Calculated properties

- diffusion of the interstitial F along the Σ7 (321)[-111] symmetric tilt grain boundary in CsCl-type RuAl: PBEsol (remark: not checked against measurements; some host atoms leave their sites in the lowest form) defect formation energy at the boundary minus that of the same defect in bulk RuAl -2.20 eV